First-principles data

CaGa2I8 (C2/m) was studied in r2SCAN+rVV10 (remark: elastically unstable), where its C46 equals -2.9 GPa.
Fe2Mg3Y4 (P2/m) was studied in r²SCAN, where its mean Y Bader volume equals 21.3 Å³, its mean Mg Bader volume equals 25.2 Å³ and its mean Fe Bader volume equals 31.1 Å³.
RbLiTeO3·2H2O (P1) was studied in HSE, where its calculated minimum vertical gap between the valence and conduction bands equals 5.63 eV, its calculated band gap in the presence of spin-orbit coupling equals 5.20 eV and its calculated minimum direct band gap with spin-orbit coupling equals 5.60 eV.
NbO8P2Tl (P21/c) was studied in r²SCAN, where its pressure derivative of the band gap equals -99.1 meV/GPa, its calculated slope of Eg versus the natural logarithm of volume equals 3.14 eV and its inverse volume compressibility equals 31.7 GPa.
MoNb12Sn3 (Pmmm) was studied in r²SCAN, where its calculated band gap in the presence of spin-orbit coupling equals 0.00 eV.
Within r²SCAN, BaRh2Sn3 (Cmcm) is found to have a 5p orbital population per Sn atom (occupied states) of 2.8 and an occupied Sn 5p band center relative to the Fermi level of -3.42 eV.
Within r2SCAN+rVV10, ordered Mg0.2Hg0.8Se (P3m1) is found to have a C11 of 70.2 GPa, a C12 of 46.9 GPa, a C13 of 38.5 GPa, a C33 of 81.4 GPa, a C44 of 10.8 GPa and a C14 of 0.0 GPa.
In6Sr (P4/nbm) was studied in r²SCAN, where its average volume per atom equals 28.3 Å^3/atom.
La2Co3NiAs4 (P-4m2) was studied in r²SCAN (remark: metallic, and in good metals electrons carry most of the heat), where its ratio of bulk modulus to shear modulus equals 1.79, its longitudinal wave velocity equals 5.24 km s⁻¹, its transverse elastic wave velocity vt equals 2.97 km s⁻¹, its average acoustic velocity equals 3.30 km s⁻¹, its Debye temperature θD equals 383 K and its minimum lattice thermal conductivity equals 0.95 W/m·K.
AlCaGaZn2 (Imm2) was studied in r²SCAN, where its average volume per atom equals 18.9 Å^3/atom.
Within r2SCAN+rVV10 shifted to the HSE06 gap, Cl4H2PrTb (P-6m2) is found to have a real part of the refractive index at 589 nm with the electric field perpendicular to c of 2.05 and a real part of the refractive index for E ∥ c at 589 nm of 1.90.
Within r2SCAN+U, CaAgMnCl6 (P-31c) is found to have a plasma energy of 1.19 eV, a root-mean-square Fermi velocity of 2.44 ×10⁵ m/s, an electrical resistivity times electron MFP of 88.9 ×10⁻¹⁶ Ω m², a lowest plasma frequency ωp of 1.03 eV, a Drude plasma energy (maximum over directions) of 1.46 eV and a ρ × λ (best axis) of 63.5 ×10⁻¹⁶ Ω m².
Ba2Ga5Ru2 (P4/mmm) was studied in r²SCAN, where its enthalpy of formation equals -0.44 eV/atom.
Within r²SCAN, GeSnTb (Cmcm) is found to have a Tb 5d projected DOS at the Fermi level (states/eV per Tb atom) of 0.51, a Sn 5s projected DOS at the Fermi level (states/eV per Sn atom) of 0.034, a Sn 5p projected DOS at the Fermi level (states/eV per Sn atom) of 0.39, a Ge 4s projected DOS at the Fermi level (states/eV per Ge atom) of 0.020 and a Ge 4p projected DOS at the Fermi level (states/eV per Ge atom) of 0.21.
Within r2SCAN + spin-orbit coupling, F3Rh (C2/c) is found to have a spin splitting ΔEVB of 0.00 meV, a valence-band spin-splitting coefficient α of 0.00 eV Å, a conduction-band spin splitting of 0.00 meV and a SOC-induced spin-splitting parameter α (conduction band) of 0.00 eV Å.
Within r²SCAN, Au3Ba3Sr2 (Cm) is found to have a Sr–Au nearest-neighbor distance of 3.09 Å and a Ba–Au nearest-neighbor distance of 3.17 Å.
Br4LiSb (P2/m) was studied in r2SCAN+rVV10, where its average volume per atom equals 28.9 Å^3/atom.
Within r2SCAN+U, O4TaV (I41md) is found to have an effective valence band density of states (300 K) of 6.1e+20 cm^-3, an energy offset ΔE to the next same-spin valence band of 0.00 eV and a splitting between the highest spin-up and highest spin-down valence states of 1.53 eV.
Co5Fe2Ni (I4/mmm) was studied in r²SCAN, where its density of states at the Fermi level equals 0.53 per eV per atom.
Within r²SCAN, Cl7In3Th (Cm) is found to have a bandgap (r2SCAN, SOC not included) of 2.93 eV.
TaMn2Pd8 (C2/m) was studied in r²SCAN, where its 5d orbital population per Ta atom (occupied states) equals 3.6, its occupied Ta 5d band center relative to the Fermi level equals -3.36 eV, its 3d orbital population per Mn atom (occupied states) equals 5.4, its occupied Mn 3d band center relative to the Fermi level equals -3.28 eV, its 4d orbital population per Pd atom (occupied states) equals 9.3 and its occupied Pd 4d band center relative to the Fermi level equals -3.11 eV.
Within r²SCAN, Sc8Sn2Te (C2/m) is found to have a Sc spin moment magnitude (with SOC) of 0.15 μB.
Within r²SCAN, ordered Ba0.5Ca0.5InSn (P-3m1) is found to have an interband part of Im ε(ω) at a photon energy of 3 eV of 15 and an interband part of Im ε(ω) at a photon energy of 5 eV of 6.2.
Li6MoN4 (P42/nmc) was studied in r²SCAN, where its N quadrupolar coupling constant CQ (absolute value) equals 0.646 MHz and its N NQR frequency ν_NQR (highest line) equals 0.632 MHz.